Within PBE+D3(BJ), Al3Ga5Te2Se3S3 in P3m1, no. 156 is found to have a directionally averaged hole effective mass (harmonic mean) of 0.299 m₀ and a mixing enthalpy with respect to P3m1 Ga8Te2Se3S3 and P3m1 Al8Te2Se3S3 of -10.35 meV/atom.